formula & system & theory & calculated minimum direct energy gap [eV] \\
\hline
Mo2 S3 Se1 & 2D sheet, biaxial strain ε∥ = +1% & HSE06 & 2.026 \\